Computed values

MgZr2Pd3 (P4/mmm, No. 123)
functional: r2SCAN
spectral width of the hyperbolic regime: 0.00 eV
mean interband ε″ (800–2500 nm): 39

Gd3MoO7 (P212121, No. 19)
functional: r2SCAN+U
shear modulus of elasticity: 69.0 GPa
Young's modulus E: 175 GPa
Poisson ratio (ν): 0.27
D_calc: 7.63 g/cm^3
bulk modulus: 118 GPa
universal anisotropy index A^U: 0.50

Mg5In2 (Ibam, No. 72)
functional: r2SCAN
Im ε_inter at ħω = 0.5 eV: 54
Im ε_inter at ħω = 0.75 eV: 25
Im ε_inter at ħω = 1 eV: 26
Im ε_inter at ħω = 1.25 eV: 54
Im ε_inter at ħω = 1.5 eV: 78
Im ε_inter at ħω = 2 eV: 29

CuInS2 (R3m)
functional: r2SCAN
3d orbital population per Cu atom (occupied states): 9.7
copper 3d band centre (filled states only, valence band top at zero): -2.27 eV
5s orbital population per In atom (occupied states): 1.0
indium 5s band centre (filled states only, valence band top at zero): -6.90 eV
5p orbital population per In atom (occupied states): 1.6
3p orbital population per S atom (occupied states): 4.8

EuPt2As2 (P4/nmm, No. 129)
functional: r2SCAN
net magnetic moment μ: 0.00 μB/atom

SrMgNi4 (F-43m, No. 216)
functional: r2SCAN
density of states at the Fermi level: 0.70 per eV per atom

Ca5RhAu4 (P4/mmm)
functional: r2SCAN
unscreened Drude plasma energy: 5.52 eV
lowest of the three principal unscreened plasma energies: 5.38 eV
lowest bulk plasmon energy: 10.86 eV
plasmonic figure of merit −ε′/ε″ at 633 nm: 1.1
absorptance averaged over the solar spectrum in the opaque limit: 31 %
luminous transmittance T_lum for a 10 nm thin film: 49 %

NaBaIr (R-3m, No. 166)
functional: r2SCAN
shortest Ir–Ir distance: 2.52 angstrom
Ba–Ir nearest-neighbor distance: 3.30 angstrom
shortest Na–Na distance: 3.77 angstrom

SrIr2GaSi (P4/nmm, No. 129)
functional: r2SCAN
Sr 4d contribution to N(EF) in states per eV per Sr atom: 0.28
Ir 5d contribution to N(EF) in states per eV per Ir atom: 0.30
Ga 4s contribution to N(EF) in states per eV per Ga atom: 0.061
Ga 4p contribution to N(EF) in states per eV per Ga atom: 0.33
Si 3p contribution to N(EF) in states per eV per Si atom: 0.19

Ba6Mg5Ag (Cmmm, No. 65)
functional: r2SCAN
Ba 5d contribution to N(EF) in states per eV per Ba atom: 1.06
Ag 4d contribution to N(EF) in states per eV per Ag atom: 0.028

La2OSeF2 (R-3m, No. 166)
functional: r2SCAN
electron effective mass for density of states calculations: 3.4 m0
effective density of states at the conduction band edge at 300 K: 1.5e+20 per cm³
E_CB2 − E_CB1: 0.38 eV
hole mass: 1.7 m0
density of states effective mass of holes: 3.4 m0
effective density of states in the valence band at 300 K: 1.6e+20 per cm³

Hf7Co2As2 (Imm2, No. 44)
functional: r2SCAN
Vzz at the Co nucleus: 5.05 ×10²¹ V/m²
ηQ(Co): 0.33
Co quadrupolar coupling magnitude: 51.3 MHz
highest ν_NQR(Co): 10.9 MHz

PdPtAl (Pnma, No. 62)
functional: r2SCAN
remark: metallic, and in good metals electrons carry most of the heat
Pugh's ductility index (B/G): 3.12
longitudinal acoustic velocity: 4.78 km s⁻¹
shear sound velocity: 2.26 km s⁻¹
average sound velocity: 2.55 km s⁻¹
Debye temperature: 311 K
theoretical minimum κL: 0.87 W m-1 K-1

Sr5Ga2Sn5 (C2/m)
functional: r2SCAN
Sr 4d contribution to N(EF) in states per eV per Sr atom: 0.33
Ga 4s contribution to N(EF) in states per eV per Ga atom: 0.009
Ga 4p contribution to N(EF) in states per eV per Ga atom: 0.24
Sn 5s contribution to N(EF) in states per eV per Sn atom: 0.022
Sn 5p contribution to N(EF) in states per eV per Sn atom: 0.51

Cs8Ni3O8 (C2/m)
functional: r2SCAN+U+rVV10
Curie-Weiss temperature θCW: -5.1 K

Sr2RhO4 (I4/mmm, No. 139)
functional: r2SCAN
mean Bader effective charge QB of Sr: 1.60 e
mean Bader effective charge QB of Rh: 1.62 e
mean Bader effective charge QB of O: -1.21 e